First-principles data

Ba$_{2}$CuPdSn$_{6}$ in Amm2, no. 38
functional: DFT (r2SCAN)
average bond length from Cu to its 5 closest atoms: 2.687 Å

dilithium peroxide in P-62m, no. 189, +1% strain applied along the [1-100] axis
functional: DFT (r2SCAN)
unit-cell parameter a: 5.340 Å
lattice constant c: 3.952 Å
ρ: 2.357 g/cm^3
mean distance to the closest neighbouring atom: 1.765 Å
shortest Li nearest-neighbour distance: 1.980 Å
distance from Li to its farthest first-shell neighbor: 2.111 Å
experimental value: unstrained LiO (hexagonal, P63/mmc): density = 2.363 g/cm³

Ag$_{2}$CdGeSe$_{3}$Te in Cm, no. 8
functional: DFT (r2SCAN)
lowest optical phonon frequency at Γ (imaginary shown as negative): 24.41 cm-1

zinc hexafluorostannate in R-3, no. 148
functional: HSE06+BSE
binding energy E$_{b}$ of the lowest-energy direct exciton: 1.208 eV
n(589 nm) with excitonic effects: 1.553

Sr$_{2}$IrH$_{5}$ in I4mm, no. 107
functional: DFT (r2SCAN)
unit-cell parameter a: 5.330 Å
lattice constant c: 7.838 Å
ρ: 5.556 g/cm^3
mean distance to the closest neighbouring atom: 1.942 Å
experimental value: Sr2IrH5 (fluorite-type metal lattice, Fm-3m): density = 5.46 g/cm³

ordered Cd$_{0.4}$Zn$_{0.6}$Se in Imm2, no. 44
functional: DFT (PBEsol)
remark: without LO-TO splitting
highest Γ-point phonon frequency: 222 cm-1

TaNiSi in F-43m, no. 216, 15 GPa
functional: WC
N(E) within ~0.2 eV of E$_{F}$: 0.698 states/eV per atom
mean magnitude of the group velocity on the Fermi surface: 3.999 10⁵ m/s

MgZnSi2Sb4 in I-4
functional: PET-MAD-S 1.6 (machine-learned potential)
lowest optical phonon frequency at Γ (imaginary shown as negative): 57.68 cm-1

Ti$_{2}$Pb in Cmcm, no. 63
functional: optB88-vdW
N(E) within ~0.2 eV of E$_{F}$: 1.242 states/eV per atom

LaRhAl$_{4}$Si$_{2}$ in P4/mmm, no. 123
functional: DFT (PBEsol)
bulk modulus: 107 GPa

YWO$_{4}$ in Cmmm, no. 65, biaxial ε$_{∥}$ = -3%, (001) plane
functional: BEEF-vdW
N(E) within ~0.2 eV of E$_{F}$: 0.434 states/eV per atom
energy difference ΔE with respect to the unstrained lattice: 21.43 meV/atom
⟨σ$_{∥}$⟩ (tension positive): -8.636 GPa

Cd$_{2}$Mg$_{2}$STe$_{2}$Se in Amm2, no. 38
functional: PET-OMat-S (machine-learned potential)
formation energy: -0.8 eV per atom